Computed values

| Crystal | Space group | System | Functional | Remark | Result |
|---|---|---|---|---|---|
| WNbSSe3 | No. 25 | neutral tungsten vacancy (next to 2 S and 4 Se), calculated in a cell of 24 atoms | r2SCAN+rVV10 | - | mean outward shift of the defect site's first shell of neighbours 0.065 Å; largest shift of a host atom 0.226 Å |
| ZrGeSi2N4O2 | P1 | - | DFT (LDA) | doubtful: it includes the strain energy of another functional's geometry | energy of mixing from GeSiN2O and ZrSiN2O in the Cc structure 42.21 meV/atom |
| Mg2Ge3O8(100) surface | No. 12 | 4.9 Å thick film | DFT-PBEsol | - | ionization potential 5.23 eV |
| matlockite (PbFCl) | P4/nmm | (100) surface, 4.1 Å film | DFT (LDA) | - | electron affinity 3.63 eV |